Simulation summary

We ran r2SCAN on r2SCAN+rVV10 geometries on a surface Si atom (bonded to 3 Si, and to C of the adsorbate; 0.4 Å below the adsorbate-free surface's top heavy atom) beside intact adsorbed CO2 on p(2×2) asymmetric-dimer reconstruction of clean Si(100) (adsorbed at an areal density of 0.85/nm²) and found that its initial-state Bader charge of Si (no core hole) is 0.55 e and its final-state partial charge on Si from Bader analysis, including the charge of the core hole is -0.87 e.

We ran r2SCAN on r2SCAN+rVV10 geometries on a Si atom (in C3H7Cl2Si; bonded to C and 2 Cl, and to Ru of the surface) of reacted Si(nPr)Cl3 (split into C3H7Cl2Si (on Ru) and Cl (on Ru)) on pristine Ru(0001) (adsorbed at an areal density of 0.99/nm²) (remark: other products may be lower) and found that its initial-state Bader charge of Si (no core hole) is 1.99 e, its final-state partial charge on Si from Bader analysis, including the charge of the core hole is 1.07 e and its gain in QTAIM electron population of the adsorbate due to the core hole (exaggerates the charge transfer) is 1.14.

When a Si atom (in a molecule with no bond to the surface; bonded to N and 3 C) of intact adsorbed SiMe3(NMe2) on amorphous SiO2 with 4.1 OH per nm² (coverage 0.69 per nm²) is calculated with r2SCAN on r2SCAN+rVV10 geometries (remark: one small patch, and a learned potential made the glass; the surface is metastable, as it has a lower form), the initial-state Bader charge of Si (no core hole) is 2.84 e, the final-state partial charge on Si from Bader analysis, including the charge of the core hole is 2.08 e and the gain in QTAIM electron population of the adsorbate due to the core hole (exaggerates the charge transfer) is 0.06.

When Si migration by the vacancy mechanism in NiAl (Pm-3m) (on Al's site, paired with a vacancy of Al) is calculated with r2SCAN, the q_Bader(Si) at the transition state is 0.22 e, the transition-state silicon magnetic moment is 0.0 μB, the transition-state relaxation volume is -2.4 Å³, the shortest Si–Ni separation in the transition-state geometry is 2.36 Å and the shortest Si–Al separation in the transition-state geometry is 2.87 Å.

We ran r2SCAN on a Mg–C defect pair (MgSi–CN) in β-Si3N4 (charge -1, on the N site with 3 Si at 1.73 Å, atom: Si with 3 N at 1.73 to 1.76 Å and 1 C at 1.82 Å, 1.8 Å from the defect) and found that its ground-state partial charge on silicon from Bader analysis is 3.01 e and its change in Si Bader charge relative to the perfect crystal is -0.07 e.

We ran r2SCAN on r2SCAN+rVV10 geometries on a Si atom (bonded to 3 C and Cl) of intact adsorbed SiMe3Cl on am-HfO2 with a surface OH concentration of 6.7 per nm² (adsorbed at an areal density of 0.84/nm²) (remark: one small patch, and a learned potential made the glass) and found that its initial-state Bader charge of Si (no core hole) is 2.80 e, its final-state partial charge on Si from Bader analysis, including the charge of the core hole is 1.89 e and its gain in QTAIM electron population of the adsorbate due to the core hole (exaggerates the charge transfer) is 0.08.

We ran r2SCAN on an O–N defect pair (O_i–N_i) in 4H-SiC (4H polytype, charge +1, on the C site with 4 Si at 1.89 Å, atom: Si with 1 N at 1.63 Å, 1 O at 1.73 Å and 2 C at 1.78 Å, 1.6 Å from the defect) and found that its ground-state partial charge on silicon from Bader analysis is 2.92 e and its change in Si Bader charge relative to the perfect crystal is 0.19 e.

When a surface Si atom (bonded to 3 Co and 3 Si, and to Cl of the adsorbate; level with the adsorbate-free surface's top heavy atom) beside reacted SiHCl3 (split into Cl2Si (on Co and Si), H (on Si) and Cl (on Co and Si)) on bare CoSi2(111), ending in a Si-Co-Si trilayer (coverage 0.91 per nm²) is calculated with r2SCAN on r2SCAN+rVV10 geometries (remark: other products may be lower), the initial-state Bader charge of Si (no core hole) is 0.98 e and the final-state partial charge on Si from Bader analysis, including the charge of the core hole is 0.00 e.

When a Si atom (bonded to 3 H, and to Si and Ti of the surface) of intact adsorbed Si2H6 on bare C54-TiSi2(001) (coverage 0.64 per nm²) is calculated with r2SCAN on r2SCAN+rVV10 geometries (remark: the thin slab distorts; the surface is metastable, as it has a lower form; partly dissociated, with a bond stretched by over 18%; at best metastable, as a reacted form is lower), the initial-state Bader charge of Si (no core hole) is 1.61 e, the final-state partial charge on Si from Bader analysis, including the charge of the core hole is 0.63 e and the gain in QTAIM electron population of the adsorbate due to the core hole (exaggerates the charge transfer) is 0.98.

When a surface Si atom (bonded to 4 Ni and Si, and to P of the adsorbate; 0.1 Å above the adsorbate-free surface's top heavy atom; one of 2 alike) beside reacted PCl3 (split into Cl2P (on Ni and Si) and Cl (on Si)) on pristine (010) facet of Pnma NiSi (smallest lattice constant b) (adsorbed at an areal density of 0.89/nm²) is calculated with r2SCAN on r2SCAN+rVV10 geometries (remark: the thin slab distorts; the surface is metastable, as it has a lower form; other products may be lower), the initial-state Bader charge of Si (no core hole) is 0.55 e, the final-state partial charge on Si from Bader analysis, including the charge of the core hole is -0.36 e and the full span of initial-state Si 2p3/2 XPS shifts within the set of like atoms (highest − lowest) is 0.07 eV.